DFT (PBE) run on ScGe (Cmcm), (010) surface, 10.1 Å film finished: work function = 2.84 eV